## perovskite-type SrZrO3 with 1 Sr on the Zr sublattice and 1 vacancy on the O sublattice per 8 formula units, minimum-energy configuration among those sampled, fully optimized, P1 symmetry, a ≤ b ≤ c in pseudocubic notation
PBEsol on r2SCAN+rVV10 geometries results
remark: not checked against measurements
mean Z*aa(Sr): 2.56 e
site-averaged b-axis Born effective charge of strontium: 2.51 e
average dynamical effective charge of strontium in the c direction: 2.51 e
mean Z*aa(Zr): 5.40 e
site-averaged b-axis Born effective charge of zirconium: 5.62 e
average dynamical effective charge of zirconium in the c direction: 5.62 e